Calculated properties

* Sr2CuO2F2 in I4/mmm: PBEsol+DMFT long-time d-shell moment in the paramagnet (maximum over sites) 0.776 μ_B, maximum instantaneous local moment of a d shell 0.908 μ_B
* Mo2VS5Se in #156, cell parameters taken from WMo2S5Se: PBEsol calculated Eg 0.0 eV
* NaPS3 in #71: HSE06 calculated Eg 2.6 eV
* RhTiAs in #216: HSE06 calculated Eg 1.7 eV
* IrCa2 in #225: HSE06 N(E) within ~0.2 eV of EF 0.670 states/eV per atom, mean magnitude of the group velocity on the Fermi surface 4.820 10⁵ m/s
* Rb3CuI2 in Immm, on the lattice of Rb3AuI2: HSE06 (remark: without LO-TO splitting) ω_max(Γ) 77 1/cm
* Sn2AgMgSr in #119: r2SCAN+D3(BJ)+SOC N(E) within ~0.2 eV of EF 0.208 states/eV per atom
* Ta4N3 in #139: HSE06 volume 12 Å^3/atom
* ordered Ge0.4Sn0.6S0.8Se1.2 in #156: HSE06+D3(BJ) calculated Eg 0.6 eV
* AlTi2 in #194, cell parameters taken from Ti2Sn: LDA N(E) within ~0.2 eV of EF 1.282 states/eV per atom
* Al2Zn2MgCa in #164: GAM (remark: doubtful: it relaxed to a cell whose proportions differ from the given one's by over 8%) N(E) within ~0.2 eV of EF 0.469 states/eV per atom
* CdBi3N in Pm-3m: AM05 formation energy per atom 0.5 eV atom⁻¹